First-principles data

1. Ti₂RuNi₂Al₅ (space group #123): PBEsol density of states within about 0.2 eV of the Fermi level 0.609 states/eV per atom, shear modulus (Hill average) 75.03 GPa, Young's modulus (Hill average) 192.1 GPa, elastic constant C11 228.8 GPa, elastic constant C12 101.2 GPa, elastic constant C13 122.3 GPa
2. HfMoAs (space group #189), (101̄0) face, 12.2 Å thick film: HSE06 work function 3.83 eV
3. 6R-TaS₂, Pb_Ta (site 2 of 2), substitution level 1/8: rev-vdW-DF2 density of states within about 0.4 eV of the Fermi level 0.441 states/eV per atom
4. Y₅NiPb₃ (space group #193), neutral Pb_Y (8-fold site), 36 atoms per supercell: BLYP density of states within about 0.4 eV of the Fermi level 0.718 states/eV per atom